Task: estimate the r2SCAN (on a learned potential's structures, which DFT didn't relax again where its forces were small, with any size correction from that potential's own relaxations) result for AgTaO3 (space group R-3c) (ion: O, by: vacancy, directions: 3) (remark: here with no correction for the supercell's size).
Answer: E_m (O vacancy, 3D) 0.53 eV

Task: estimate the r2SCAN+U (on a learned potential's structures, which DFT didn't relax again where its forces were small, with any size correction from that potential's own relaxations) result for Cu₂ThO₄ (space group #88) (ion: O, by: vacancy, directions: 3).
Answer: E_m (O vacancy, 3D) 0.58 eV

Q: What does r2SCAN+U (on a learned potential's structures, which DFT didn't relax again where its forces were small, with any size correction from that potential's own relaxations) give for MoO3 (space group R3c) (ion: O, by: vacancy, directions: 3) (remark: here with no correction for the supercell's size)?
A: The E_m (O vacancy, 3D) is 0.46 eV.

Q: What does r2SCAN+U (on a learned potential's structures, which DFT didn't relax again where its forces were small, with any size correction from that potential's own relaxations) give for CaCo₃Ti₄O₁₂ (space group #204) (ion: O, by: vacancy, directions: 3)?
A: The E_m (O vacancy, 3D) is 0.82 eV.